{"formula": "SnGaLiSe₄", "sg": "I4̄, tetragonal", "xc": "HSE06", "crystal density [g/cm3]": 4.508, "mean nearest-neighbor separation [Å]": 2.460, "cell length a [Å]": 5.907, "unit-cell edge length c [Å]": 10.79, "mean Li-site bond distance (CN = 4) [Å]": 2.582}
{"formula": "SnGe₅S₃Te₃", "sg": "Cm, monoclinic", "xc": "N12", "remark": "doubtful: it includes the strain energy of another functional's geometry", "ΔE_f [eV atom⁻¹]": -0.12}
{"formula": "InScNa₂Cl₆", "sg": "R3, rhombohedral", "case": "R3 order with 38% unlike pairs", "xc": "SevenNet-0 (machine-learned potential)", "ΔE_f [eV atom⁻¹]": -1.82}
{"formula": "Nb3V5Ni", "sg": "Imm2", "xc": "PET-OMat-S (machine-learned potential)", "V/N [Å³ per atom]": 14.8}
{"formula": "Ga2Al2PAs3", "sg": "P3m1", "xc": "HISS", "computed energy band gap [eV]": 2.14}
{"formula": "Fe2MnPd", "sg": "Fm-3m", "case": "at 20 GPa", "xc": "PBEsol", "remark": "doubtful", "DOS near E_F (about ±0.2 eV) [states/eV per atom]": 1.834, "spin polarisation in the vicinity of the Fermi level [%]": -17.67}
{"formula": "Mg2Hg2ZnTe5", "sg": "R3m", "xc": "PET-MAD-S 1.6 (machine-learned potential)", "V/N [Å³ per atom]": 26.9}
{"formula": "Pt₇Nb₆", "sg": "R3̄m, rhombohedral", "xc": "PBEsol", "V/N [Å³ per atom]": 16.4}